First-principles data

We ran r2SCAN+rVV10 on Zr5Al3C(10-10) on a TaSe3(001) substrate and found that its interfacial work of separation is 1.80 J/m^2, its smallest cross-interface atomic separation is 2.34 Å and its contact potential difference is -0.964 eV.
When P21/c Sr2B2O5(001) on Pnma YAlO3(001) is calculated with r2SCAN+rVV10, the interfacial work of separation is 1.59 J/m^2, the smallest cross-interface atomic separation is 2.24 Å and the interfacial dipole is -1.82 eV.
We ran r2SCAN+rVV10 with HSE06 band edges on the K2O(110)/Cu2GeSe3(010) heterojunction, fit 2 and found that its valence band offset (film relative to the substrate) is -0.694 eV and its conduction band offset (film relative to the substrate) is 2.04 eV.
When CdCN2(11-20) on an AlInN2(100) [wurtzite (11-20)] substrate is calculated with r2SCAN+rVV10, the interfacial work of separation is 1.52 J/m^2, the smallest cross-interface atomic separation is 2.05 Å and the interfacial dipole is -2.06 eV.
When C5Y4 (space group Pbam) is calculated with r2SCAN+rVV10, the density ρ is 4.81 g/cm3, the energy relative to the most stable decomposition products is 3 meV/atom, the cohesive energy (E_coh) is 6.70 eV per atom and the total DOS at the Fermi energy is 0.35 per eV per atom.
We ran r2SCAN+rVV10 on Na(110) on a B13C2(0001) substrate and found that its smallest cross-interface atomic separation is 2.47 Å.
We ran r2SCAN+rVV10 with HSE06 band edges on C2/c BiO2(100) on I-4 Cu2ZnSnS4(001), fit 3 and found that its valence band offset (film relative to the substrate) is -1.25 eV and its conduction band offset (film relative to the substrate) is -0.267 eV.
When a CoAl(110) coating on corundum-structured Al2O3(11−20) is calculated with r2SCAN+rVV10 with HSE06 band edges, the electron barrier height is 3.41 eV.
When Ag(111) on a ZnP2(001) substrate is calculated with r2SCAN+rVV10 (remark: this method failed a lab check: work of separation), the interfacial work of separation is 1.15 J/m^2.
When ordered ScTe0.5S0.5 (space group R3m) is calculated with DFT (r2SCAN), the energy released on reaction with solid magnesium is 0.00 eV per Mg atom and the first-step mass gain due to Mg uptake is 0.0 %.
When the BaCu/ZrO2 interface is calculated with DFT (r2SCAN) (remark: a learned potential made the glass; this method failed a lab check: effective work function on HfO₂), the gate electrode EWF is 3.56 eV.
When Sc3InN(100) on a Cu2CdSnTe4(001) substrate is calculated with r2SCAN+rVV10 (remark: this method failed a lab check: work of separation), the interfacial work of separation is 2.51 J/m^2.
We ran r2SCAN+rVV10 on Imm2 Cu2GeTe3(010) on Fddd TiSi2(010) and found that its interfacial work of separation is 1.50 J/m^2, its smallest cross-interface atomic separation is 2.25 Å and its contact potential difference is 0.257 eV.
We ran r2SCAN+rVV10 with HSE06 band edges on a CoSi2(110)/SrTiO3(100) stack, fit 2 (remark: this method failed a lab check: a barrier's change between two metals on one substrate) and found that its electron barrier height is 0.328 eV and its hole barrier height is 3.01 eV.
We ran DFT (r2SCAN) on the AuPt/Al2O3 interface (remark: a learned potential made the glass) and found that its work function of the separated electrode is 5.29 eV and its work of separation with slabs frozen at the interface geometry is 0.828 J/m^2.
We ran DFT (r2SCAN) on TaCo4Al3 (space group I4/mmm) and found that its G is 119 GPa and its Young's modulus E is 297 GPa.
When F-43m LiZnP(110) on P63/mmc WSe2(0001) is calculated with r2SCAN+rVV10, the interfacial work of separation is 0.323 J/m^2, the smallest cross-interface atomic separation is 2.84 Å and the interfacial dipole is -0.00635 eV.
When CdSiAs2(110) on a hexagonal CdS(10-10) substrate is calculated with r2SCAN+rVV10, the interfacial work of separation is 0.540 J/m^2, the smallest cross-interface atomic separation is 2.31 Å and the interfacial dipole is -0.220 eV.
When BaWO4(001) on a Cu2ZnSnS4(001) substrate, fit 2 is calculated with r2SCAN+rVV10, the interfacial work of separation is 0.727 J/m^2, the smallest cross-interface atomic separation is 2.06 Å and the interfacial dipole is -1.17 eV.
We ran r2SCAN+rVV10 on hexagonal La(0001) on an AlGaN2(010) [wurtzite (10-10)] substrate and found that its smallest cross-interface atomic separation is 2.53 Å and its interfacial dipole is -0.762 eV.
When a Zn(0001)/MgTe2O5(010) stack is calculated with r2SCAN+rVV10 with HSE06 band edges (remark: this method failed a lab check: a barrier's change between two metals on one substrate), the electron barrier height is 0.707 eV and the hole barrier height is 2.56 eV.
When an Au(100)/InSb(100) stack is calculated with r2SCAN+rVV10 with HSE06 band edges (remark: this method failed a lab check: a barrier's change between two metals on one substrate), the electron barrier height is 0.0173 eV and the hole barrier height is 0.0715 eV. In the lab, Au on InSb shows a Schottky barrier for electrons of 0.17 eV and a Schottky barrier for holes of 0 eV (interface Fermi level relative to valence band maximum).
When the Ga0.75In0.25Sb/AlSb heterojunction (substrate: GaSb(001)) is calculated with HSE06 + SOC, the conduction band offset (second layer relative to the first layer) is 0.540 eV, the valence band offset (first layer relative to the second layer) is 0.516 eV, the theoretical band gap of the first layer is 0.400 eV and the theoretical band gap of the second layer is 1.46 eV.
We ran DFT (r2SCAN) on CoSi2Ta2 (space group C2/m) and found that its G is 129 GPa and its Young's modulus E is 325 GPa.
When the B2O3(01-11)/BaSnO3(110) heterojunction is calculated with r2SCAN+rVV10 with HSE06 band edges, the valence band offset (film relative to the substrate) is 0.386 eV and the conduction band offset (film relative to the substrate) is 6.32 eV.
When CsO(013) on a hexagonal MoTe2(0001) substrate, fit 2 is calculated with r2SCAN+rVV10, the interfacial work of separation is 0.227 J/m^2, the smallest cross-interface atomic separation is 3.67 Å and the interfacial dipole is -3.15 eV.
When the ZrSe2(0001)/AlGaN2(110) [wurtzite (10-10)] heterojunction is calculated with r2SCAN+rVV10 with HSE06 band edges, the valence band offset (film relative to the substrate) is 1.01 eV and the conduction band offset (film relative to the substrate) is -2.54 eV.
When RbCl(110) on a TlCl(110) substrate is calculated with r2SCAN+rVV10, the interfacial work of separation is 0.403 J/m^2, the smallest cross-interface atomic separation is 3.11 Å and the interfacial dipole is -0.717 eV.
When Im-3m Mo(110) on P63/mmc Ti2AlC(0001) is calculated with r2SCAN+rVV10, the interfacial work of separation is 5.02 J/m^2, the smallest cross-interface atomic separation is 2.59 Å and the contact potential difference is -0.00917 eV.
When I-4 BAsO4(100) on Fm-3m Xe(100) is calculated with r2SCAN+rVV10, the interfacial work of separation is 0.121 J/m^2, the smallest cross-interface atomic separation is 3.46 Å and the interfacial dipole is 0.0438 eV.
We ran r2SCAN+rVV10 on TmAu(100) on a BiCuS2(100) substrate and found that its smallest cross-interface atomic separation is 2.53 Å and its interfacial dipole is -0.775 eV.
We ran DFT (r2SCAN) on a film of HfN0.52O1.22 on 4H-SiC (remark: a learned potential made the glass) and found that its insulator density is 9.63 g/cm3 and its ε_inf (insulator) is 5.17.